Compound  Symmetry  Method  Volume [Å³/atom]
LaAlSeS  Pm  PET-MAD-S 1.6+D3(BJ) (machine-learned potential)  23.0
Be2MgCdSe4  I-4, No. 82  HISS  21.5